Calculated properties

Crystal, Case, Theory, Remark, Atoms-in-molecules (AIM) charge on Hf in the ground state [e], "Bader charge on Hf in the core-hole state, including the charge of the hole [e]", Spread of the Hf 4f7/2 initial-state shifts across like atoms (highest minus lowest) [eV]
am-HfO2 with a surface OH concentration of 6.7 per nm², "surface Hf atom (bonded to 6 O, and to Cl of the adsorbate; 3.3 Å below the adsorbate-free surface's top heavy atom; one of 2 alike) beside intact adsorbed ZrCl4, adsorbed at an areal density of 0.84/nm²", r2SCAN on r2SCAN+rVV10 geometries, "one small patch, and a learned potential made the glass; a bond of the surface opens", 2.60, 2.74, 0.13